* a-InGaZnO₄ at a low density of 5.24 g/cm³, In atom (neighbours O at 2.06, 2.13, 2.28, 2.32 and 2.48 Å; H at 1.80 Å; nearest metal Ga at 3.01 Å; 1.8 Å from the defect) at interstitial H (charge -1; as H on metal; nearest metals In at 1.8 Å, Zn at 2.7 Å, Zn at 2.7 Å, Ga at 2.9 Å and Ga at 3.3 Å): LAK on r2SCAN geometries (remark: such values missed their lab check, which had only other elements; a learned potential made the glass; usually not the lowest form at this charge) ¹¹⁵In NMR quadrupolar coupling parameter C_Q -238 MHz, electric field gradient asymmetry parameter 0.73
* amorphous In-Ga-Zn oxide (In:Ga:Zn = 2:2:1), In atom (bonded to 6 O at 2.08 to 2.36 Å), defect-free, quenched sample 3: r2SCAN with semicore states (remark: such values missed their lab check, which had only other elements; a learned potential made the glass) ¹¹⁵In NMR quadrupolar coupling parameter C_Q 174 MHz
* a-In-Zn-O (cation ratio In:Zn = 1:2), In atom (bonded to 6 O; 2.79 Å from the defect) at interstitial H (charge +1; as a hydroxyl; nearest metals Zn at 2.4 Å, Zn at 2.6 Å, Zn at 2.6 Å, In at 2.7 Å and Zn at 2.8 Å): LAK on r2SCAN geometries (remark: such values missed their lab check, which had only other elements; a learned potential made the glass) ¹¹⁵In NMR quadrupolar coupling parameter C_Q -302 MHz
* a-In-Ga-O (cation ratio In:Ga = 3:1), In atom (with a share of the trapped electrons; neighbours O at 2.08, 2.12, 2.27 and 2.29 Å; nearest metal In at 3.04 Å; 1.71 Å from the defect) at an O vacancy (charge 0; the missing O was bonded to 3 In; nearest metals In at 1.7 Å, In at 2.0 Å, In at 2.1 Å, In at 3.7 Å and In at 3.7 Å): LAK on r2SCAN geometries (remark: such values missed their lab check, which had only other elements; a learned potential made the glass; the structure isn't a minimum in HSE06; it may ionize in a larger cell) ¹¹⁵In NMR quadrupolar coupling parameter C_Q 295 MHz, electric field gradient asymmetry parameter 0.64
* amorphous oxide with a metal composition of In:Ga:Zn = 4:1:1, In atom (bonded to 5 O; to 6 O without the defect; 2.83 Å from the defect) at an O vacancy (charge 0; the missing O was bonded to 3 In and 1 Ga; nearest metals Ga at 1.5 Å, In at 1.8 Å, In at 2.3 Å, In at 2.8 Å and In at 3.8 Å): r²SCAN (remark: such values missed their lab check, which had only other elements; a learned potential made the glass) ¹¹⁵In NMR quadrupolar coupling parameter C_Q 154 MHz, electric field gradient asymmetry parameter 0.61
* amorphous oxide with a metal composition of In:Ga:Zn = 4:2:3, In atom (bonded to 4 O; to 5 O without the defect; 2.07 Å from the defect) at an O vacancy (charge 0; the missing O was bonded to 1 In, 1 Ga and 1 Zn; nearest metals Ga at 1.5 Å, Zn at 1.6 Å, In at 2.1 Å, In at 3.2 Å and In at 3.4 Å): HSE06 on r2SCAN geometries (remark: such values missed their lab check, which had only other elements; a learned potential made the glass) ¹¹⁵In NMR quadrupolar coupling parameter C_Q -317 MHz
* a-In-Zn-O (cation ratio In:Zn = 1:5), In atom (bonded to 5 O; 3.38 Å from the defect) at interstitial H (charge -1; as H on metal; nearest metals Zn at 1.6 Å, Zn at 1.7 Å, Zn at 2.4 Å, Zn at 2.6 Å and Zn at 3.1 Å): HSE06 on r2SCAN geometries (remark: such values missed their lab check, which had only other elements; a learned potential made the glass; usually not the lowest form at this charge) ¹¹⁵In NMR quadrupolar coupling parameter C_Q -316 MHz
* amorphous oxide with a metal composition of In:Ga:Zn = 2:1:1, In atom (bonded to 6 O at 2.04 to 2.34 Å), defect-free, quenched sample 4: LAK on r2SCAN geometries (remark: such values missed their lab check, which had only other elements; a learned potential made the glass; the sign means little, as η is near 1) ¹¹⁵In NMR quadrupolar coupling parameter C_Q 154 MHz
* amorphous oxide with a metal composition of In:Ga:Zn = 2:1:2, In atom (bonded to 5 O; to 6 O without the defect; 2.56 Å from the defect) at an O vacancy (charge 0; the missing O was bonded to 2 In, 1 Ga and 1 Zn; nearest metals Zn at 1.5 Å, In at 1.9 Å, Ga at 2.5 Å, In at 2.6 Å and Zn at 3.1 Å): LAK on r2SCAN geometries (remark: such values missed their lab check, which had only other elements; a learned potential made the glass) ¹¹⁵In NMR quadrupolar coupling parameter C_Q 162 MHz
* amorphous oxide with a metal composition of In:Ga:Zn = 3:1:1, In atom (bonded to 4 O and 1 H; to 5 O without the defect; 1.93 Å from the defect) at an O vacancy holding two H (charge +2; as one H on metal and a hydroxyl; the missing O was bonded to 1 In and 3 Zn; nearest metals In at 2.0 Å, Zn at 2.1 Å, Zn at 2.3 Å, Zn at 2.8 Å and Zn at 3.1 Å): r²SCAN (remark: such values missed their lab check, which had only other elements; a learned potential made the glass) ¹¹⁵In NMR quadrupolar coupling parameter C_Q 82 MHz, electric field gradient asymmetry parameter 0.43
* amorphous In-Ga-Zn oxide (In:Ga:Zn = 3:1:2), In atom (bonded to 5 O; 3.91 Å from the defect) at an O vacancy holding one H (charge +1; as H on metal; the missing O was bonded to 4 In; nearest metals In at 2.1 Å, In at 2.3 Å, In at 2.3 Å, In at 2.5 Å and Ga at 3.5 Å): HSE06 on r2SCAN geometries (remark: such values missed their lab check, which had only other elements; a learned potential made the glass) ¹¹⁵In NMR quadrupolar coupling parameter C_Q -188 MHz
* amorphous In-Ga oxide (In:Ga = 2:1), In atom (bonded to 6 O; 3.47 Å from the defect) at an O vacancy (charge +2; the missing O was bonded to 2 In and 1 Ga; nearest metals Ga at 1.8 Å, In at 2.5 Å, In at 2.6 Å, In at 2.9 Å and In at 3.4 Å): r²SCAN (remark: such values missed their lab check, which had only other elements; a learned potential made the glass; includes a lasting rearrangement of the glass) ¹¹⁵In NMR quadrupolar coupling parameter C_Q 176 MHz, electric field gradient asymmetry parameter 0.59
* amorphous In-Zn oxide (In:Zn = 1:3), In atom (bonded to 5 O; 3.37 Å from the defect) at an O vacancy (charge +2; the missing O was bonded to 1 In and 3 Zn; nearest metals Zn at 2.1 Å, In at 2.2 Å, Zn at 2.3 Å, Zn at 2.4 Å and In at 3.4 Å): LAK on r2SCAN geometries (remark: such values missed their lab check, which had only other elements; a learned potential made the glass; includes a lasting rearrangement of the glass) ¹¹⁵In NMR quadrupolar coupling parameter C_Q -99 MHz
* a-In-Zn-O (cation ratio In:Zn = 5:1), In atom (bonded to 6 O; 2.65 Å from the defect) at interstitial H (charge +1; as a hydroxyl; nearest metals In at 2.6 Å, In at 2.7 Å, In at 2.7 Å, In at 2.8 Å and In at 3.0 Å): LAK on r2SCAN geometries (remark: such values missed their lab check, which had only other elements; a learned potential made the glass) ¹¹⁵In NMR quadrupolar coupling parameter C_Q -86 MHz
* amorphous oxide with a metal composition of In:Ga:Zn = 3:2:1, In atom (bonded to 5 O; to 6 O without the defect; 2.34 Å from the defect) at an O vacancy (charge +2; the missing O was bonded to 3 In and 1 Ga; nearest metals Ga at 2.1 Å, In at 2.3 Å, In at 2.4 Å, In at 2.8 Å and Zn at 2.9 Å): HSE06 on r2SCAN geometries (remark: such values missed their lab check, which had only other elements; a learned potential made the glass; includes a lasting rearrangement of the glass) ¹¹⁵In NMR quadrupolar coupling parameter C_Q 270 MHz
* amorphous In2O3, In atom (bonded to 6 O; 2.57 Å from the defect) at interstitial H (charge +1; as a hydroxyl; nearest metals In at 2.5 Å, In at 2.6 Å, In at 2.9 Å, In at 3.1 Å and In at 3.3 Å): r²SCAN (remark: such values missed their lab check, which had only other elements; a learned potential made the glass; the structure isn't a minimum in HSE06) ¹¹⁵In NMR quadrupolar coupling parameter C_Q -205 MHz, electric field gradient asymmetry parameter 0.10
* amorphous oxide with a metal composition of In:Ga:Zn = 10:1:1, In atom (bonded to 6 O at 2.10 to 2.43 Å), defect-free, quenched sample 3: r²SCAN (remark: such values missed their lab check, which had only other elements; a learned potential made the glass) ¹¹⁵In NMR quadrupolar coupling parameter C_Q 254 MHz, electric field gradient asymmetry parameter 0.41
* amorphous oxide with a metal composition of In:Ga:Zn = 5:1:6, In atom (bonded to 5 O at 2.04 to 2.30 Å), defect-free, quenched sample 4: LAK on r2SCAN geometries (remark: such values missed their lab check, which had only other elements; a learned potential made the glass; the sign means little, as η is near 1) ¹¹⁵In NMR quadrupolar coupling parameter C_Q -159 MHz
* a-In-Ga-O (cation ratio In:Ga = 1:1), In atom (bonded to 5 O and 1 H; to 6 O without the defect; 2.01 Å from the defect) at an O vacancy holding one H (charge +1; as H on metal; the missing O was bonded to 1 In and 2 Ga; nearest metals Ga at 1.7 Å, In at 2.2 Å, Ga at 2.8 Å, In at 3.4 Å and Ga at 3.6 Å): r²SCAN (remark: such values missed their lab check, which had only other elements; a learned potential made the glass; includes a lasting rearrangement of the glass) ¹¹⁵In NMR quadrupolar coupling parameter C_Q -197 MHz, electric field gradient asymmetry parameter 0.69